Simulation summary

formula, symmetry, case, method, remark, result, experiment
Al4 Ga1 P5, #44, cell parameters taken from GaAl4As5, DFT (PBEsol), -, mean nearest-neighbor separation 2.458 Å; mean distance d_avg of the 4 nearest atoms from the P site 2.459 Å, -
Au4 C2 Ge1, #160, -, rev-vdW-DF2, -, DOS near EF (about ±0.2 eV) 0.440 states/eV per atom, -
8H-ZnS, -, -, PBE0@PBE, -, theoretical min. direct gap 4.178 eV, band gap 3.83 eV (8H)
Ga1 N5 Sc2 Y2, #160, "(0001) biaxial strain, ε∥ = -3%, ε⊥ = 0", MS2, -, electron band mass 0.27 mₑ, -
NbP, I41md, -, rSCAN, -, cell volume per atom 16.1 Å³ per atom, -
Ca1 O6 Pb1 Ru1 Zr1, #216, -, DFT (PBE), -, heat of formation -2.05 eV atom⁻¹, -
CoNiCu2, Pmm2, +0.5% uniaxial strain along [001], DFT-LDA, -, net magnetization 0.50 μB/atom, -
Mo1 N1, #139, -, PET-OMAD-S (machine-learned potential), doubtful: it includes the strain energy of another functional's geometry, ΔE relative to P63mc 280.4 meV per atom, -